formula, space group, observed, functional, remark, calculated bandgap [eV]
MnGeBO5, Pnnm, -, r2SCAN+U, -, 2.02
monoclinic RuV₂O₅, P2/c, -, HSE06, -, 1.56
rhombohedral Mg₄Ti₃VN₈, R3̄m, -, r2SCAN, -, 0.00
orthorhombic Ca₂CuIn, Pnma, -, r2SCAN, -, 0.00
cubic Mn₄B₆O₁₂Te, I4̄3m, -, r2SCAN+U, -, 4.31
monoclinic SnSiS₃, C2/m, -, HSE06, -, 2.04
Pr2IrPt3, P4332, -, r2SCAN, 4f levels left out, 0.00
monoclinic BaClF₅, P2₁/m, -, HSE06, -, 5.50
ScGeSeF5, Imma, -, HSE06, -, 2.75
V3Fe5Zn2, P4mm, -, r2SCAN, -, 0.00
Hf2B, P-3m1, -, r2SCAN, -, 0.00
Fe3Mo2F15, C2/m, -, r2SCAN+U, -, 1.61
trigonal CoSnNbO₆, P3̄1m, -, r2SCAN+U+rVV10, -, 2.29
GaMo3O6, R-3m, -, r2SCAN, -, 0.00
orthorhombic LiAlTiO₄, Imma, -, r2SCAN, -, 3.10
antimonselite (antimony selenide), -, band gap 1.2 eV (300 K), r2SCAN+rVV10, -, 1.11